Q: What does r2SCAN give for Ag2O (P42/mnm)?
A: The net spin moment is 0.00 μB per atom.

Q: What does PBEsol give for Zr3Re3Si2B (P-62m, no. 189)?
A: The net spin moment is 0.00 μB per atom.